| crystal | symmetry | functional | result |
|---|---|---|---|
| K1 Pb31 Se32 | #221 | r2SCAN+rVV10 | computed band gap 0.0 eV |
| λ-praseodymium orthoborate | - | r²SCAN | density 5.53 g/cm³; energy above competing phases -97 meV/atom |
| C2 Nb1 Ti1 | #12 | r²SCAN | density 6.38 g/cm³; cohesive energy 7.43 eV/atom; states at Fermi level 0.289 per eV per atom |
| Nb1 Sb1 Zr1 | #139 | r²SCAN | surface energy of the lowest termination of the easiest face 0.85 J/m²; work function of the lowest termination of the easiest face 4.24 eV |